| formula | symmetry | system | functional | remark | result |
|---|---|---|---|---|---|
| monoclinic Fe3In4 | C2/m | at 16 GPa | SCAN+rVV10 | - | calculated bandgap 0.00 eV |
| 1T-VTe2 | P-3m1 | +1.5% biaxial strain in the (0001) plane | MS0 | - | magnetic moment per atom 0.46 μB/atom |
| tetragonal TiMo2Ge2 | P4/mbm | - | TM | - | D(E) averaged from about 0.2 eV below to about 0.2 eV above EF 0.758 states/eV per atom |
| orthorhombic sodium tetraselenophosphate (Na3PSe4) | Pmn21 | - | PET-MAD-S 1.6 (machine-learned potential) | - | compression modulus 22 GPa |
| rhombohedral Ag6AsPS6 | R3 | - | HSE06@PBE | - | calculated minimum direct energy gap 2.433 eV |
| hexagonal nitrogen (N) | P63/mmc | -2% biaxial strain in the (0001) plane | r2SCAN+D3(BJ) | - | CBM effective mass 1.57 m_0 |
| monoclinic NbSn2PtTe7Se | Pm | -0.75% uniaxial strain along [001] | MS1 | - | D(E) averaged from about 0.4 eV below to about 0.4 eV above EF 0.513 states/eV per atom |
| tetragonal Ca2IrNi3P4 | P-4m2 | - | PBEsol+DMFT | - | largest screened d-shell local moment in the paramagnetic phase 0.161 μ_B; max. instantaneous d moment 1.001 μ_B; m*/m_band 1.175 |
| tetragonal BaRu2GeP | I4mm | - | r2SCAN-L | - | formation energy -0.74 eV atom⁻¹ |
| rhombohedral La2Rh3Cd | R-3m | - | HSE06 hybrid DFT | without LO-TO splitting | highest Γ-point phonon frequency 267 1/cm |
| tetragonal Cu2ZnVS4 | I-42m | - | PET-OMat-S (machine-learned potential) | - | minimum optical phonon frequency ω_min at the Γ point (imaginary modes negative) 73.10 1/cm |
| trigonal Pd4CuIn5 | P3m1 | -1% biaxial strain in the (0001) plane | r2SCAN meta-GGA | - | atomic volume 18.5 Å^3/atom |
| MgNi2O4 | Fd-3m | - | OFR2 | - | magnetic moment per atom 0.29 μB/atom |
| rhombohedral Y2CoPd3 | R-3m | - | HSE06 hybrid DFT | doubtful: it includes the strain energy of another functional's geometry | formation energy -0.77 eV atom⁻¹ |
| CsCoS2 | R3m | - | HSE06 hybrid DFT | - | formation energy -0.67 eV atom⁻¹ |
| orthorhombic SrLaAgSTe2 | Cmcm | - | HSE06 hybrid DFT | doubtful: it includes the strain energy of another functional's geometry | formation energy -1.58 eV atom⁻¹ |
| monoclinic Ca2BiSbO6 | C2/m | - | DFT (PBEsol) | - | mass density 6.048 g cm⁻³; average nearest-neighbor distance ⟨dNN⟩ 2.097 Å; unit cell dimension a 9.906 Å; unit-cell edge length b 5.850 Å; lattice constant c 5.770 Å; lattice angle β of the conventional cell 123.6 deg |
| Fe3CoPd4 | P4/mmm | - | SevenNet-l3i5 (machine-learned potential) | - | minimum optical phonon frequency ω_min at the Γ point (imaginary modes negative) 61.73 1/cm |
| monoclinic TaCu6Ni2 | C2/m | - | r2SCAN meta-GGA | - | mass density 10.49 g cm⁻³; average nearest-neighbor distance ⟨dNN⟩ 2.501 Å; unit cell dimension a 8.391 Å; unit-cell edge length b 3.520 Å; lattice constant c 7.793 Å; lattice angle β of the conventional cell 110.7 deg |
| YScO3 | Pmn21 | - | MACE-MPA-0+D3(BJ) (machine-learned potential) | - | atomic volume 11.7 Å^3/atom |
| rhombohedral BaPdMnGa | R3m | - | r2SCAN meta-GGA | - | compression modulus 49 GPa |
| KIrSe2 | P-3m1 | on the lattice of KIrS2 | SevenNet-0 (machine-learned potential) | - | Voigt–Reuss–Hill shear modulus 27.66 GPa; isotropic Young's modulus in the Voigt–Reuss–Hill (VRH) scheme 74.69 GPa; C11 131.2 GPa; C12 83.35 GPa; C13 59.35 GPa; C33 98.39 GPa |
| Al2PSb | Pmc21 | - | HSE06 hybrid DFT | - | calculated minimum direct energy gap 1.453 eV |
| H-type La2Si2O7 | P-1 | +0.75% uniaxial strain along [010] | HSE06 hybrid DFT | - | calculated minimum direct energy gap 6.835 eV |
| tetragonal La2MnCo3P4 | P-4m2 | - | SevenNet-0 (machine-learned potential) | without LO-TO splitting | highest Γ-point phonon frequency 311 1/cm |
| tetragonal TaCo2Al5 | I4/mmm | at 1.5 GPa | r2SCAN meta-GGA | - | spectral reflectance at 589 nm 53.95 %; refractive index at 589 nm 3.830; 589 nm extinction coefficient 3.153; refractive index at 193 nm 1.748; 193 nm extinction coefficient 2.675 |
| Fe3B | I-42m | -1.2% biaxial strain in the (100) plane | DFT (PBEsol) | - | D(E) averaged from about 0.4 eV below to about 0.4 eV above EF 0.928 states/eV per atom; spin polarisation in the vicinity of the Fermi level 3.22 %; maximum local spin moment 1.777 μ_B; energy difference ΔE with respect to the unstrained lattice 3.262 meV/atom; direction-averaged in-plane stress σip (positive for tension) -4.686 GPa |
| Mn3CoRuGe3 | P6322 | - | MACE-MPA-0 (machine-learned potential) | - | minimum optical phonon frequency ω_min at the Γ point (imaginary modes negative) 62.79 1/cm |
| rhombohedral CH6F6N3As | R-3m | at 3 GPa | HSE06+D3(BJ) | - | calculated minimum direct energy gap 5.329 eV |
| hexagonal UPtSn | P-62m | +1.5% uniaxial strain along [1-100] | HSE06 hybrid DFT | - | D(E) averaged from about 0.2 eV below to about 0.2 eV above EF 0.375 states/eV per atom; spin polarisation in the vicinity of the Fermi level 62.91 %; maximum local spin moment 2.631 μ_B |
| tetragonal ScPt5P | P4/mmm | - | DFT (PBEsol) | - | formation energy -0.88 eV atom⁻¹ |
| orthorhombic Y2NiPdGe | Imm2 | - | v2-sregTM | - | D(E) averaged from about 0.2 eV below to about 0.2 eV above EF 0.717 states/eV per atom |